Calculations on AlB2-type HfB2 (P6/mmm) with DFT (PBEsol) (remark: without LO-TO splitting) yield a highest zone-center phonon frequency of 822 cm⁻¹.